Simulation summary

formula; space group; functional; result
Co3Si; Pmmm; r²SCAN; "density 7.99 g cm⁻³; decomposition energy ΔE_d (compound minus competing phases) 11 meV per atom; E_coh 4.94 eV atom⁻¹; total density of states (TDOS) at E_F 0.61 per eV per atom"
bismuth nickel oxide Bi2NiO6; P321, No. 150; r2SCAN+U; "density 8.61 g cm⁻³; decomposition energy ΔE_d (compound minus competing phases) 26 meV per atom; total density of states (TDOS) at E_F 0.16 per eV per atom"
Ba2Zr2O5; P4/mmm; r²SCAN; "density 6.07 g cm⁻³; decomposition energy ΔE_d (compound minus competing phases) 95 meV per atom; E_coh 6.53 eV atom⁻¹; total density of states (TDOS) at E_F 0.06 per eV per atom"
ruthenium oxide RuO3; R-3c, No. 167; r²SCAN; "density 5.65 g cm⁻³; decomposition energy ΔE_d (compound minus competing phases) 134 meV per atom; E_coh 4.48 eV atom⁻¹; total density of states (TDOS) at E_F 0.44 per eV per atom"
Nb3ZnCuRb6Te12; P-1, No. 2; r2SCAN+rVV10; "density 4.63 g cm⁻³; decomposition energy ΔE_d (compound minus competing phases) 37 meV per atom; E_coh 3.45 eV atom⁻¹"
cesium titanium chloride Cs2TiCl4; C2/c, No. 15; r2SCAN+U; "density 3.27 g cm⁻³; decomposition energy ΔE_d (compound minus competing phases) 7 meV per atom"
BaZn3S4; P2; r²SCAN; "density 3.90 g cm⁻³; decomposition energy ΔE_d (compound minus competing phases) 133 meV per atom; E_coh 3.50 eV atom⁻¹"
Ba2Sb2O5; P21/m, No. 11; r²SCAN; "density 5.23 g cm⁻³; decomposition energy ΔE_d (compound minus competing phases) 8 meV per atom; E_coh 4.84 eV atom⁻¹"
Si39C41; P-42m, No. 111; r²SCAN; "density 3.23 g cm⁻³; decomposition energy ΔE_d (compound minus competing phases) 41 meV per atom; E_coh 6.43 eV atom⁻¹"
Sn9Bi6OSe2; Cm; r²SCAN; "density 7.35 g cm⁻³; decomposition energy ΔE_d (compound minus competing phases) 150 meV per atom; E_coh 2.94 eV atom⁻¹; total density of states (TDOS) at E_F 0.15 per eV per atom"
sodium yttrium carbide NaY7C4; P-6m2, No. 187; r²SCAN; "density 4.05 g cm⁻³; decomposition energy ΔE_d (compound minus competing phases) 75 meV per atom; E_coh 5.35 eV atom⁻¹; total density of states (TDOS) at E_F 0.42 per eV per atom"
In6CdHgGe6Sb2O28; P1, No. 1; r²SCAN; "density 7.28 g cm⁻³; decomposition energy ΔE_d (compound minus competing phases) 11 meV per atom; E_coh 4.53 eV atom⁻¹"